Q: What does DFT (r2SCAN) give for Fe5Al3B2 (P4/mbm) (remark: doubtful)?
A: The average DOS within approximately ±0.4 eV of the Fermi level is 0.547 states/eV per atom, the spin polarization near E$_F$ is -43.60 %, the C$_{11}$ is 156.8 GPa, the C$_{12}$ is 190.3 GPa, the C$_{13}$ is 126.1 GPa and the C$_{33}$ is 235.5 GPa.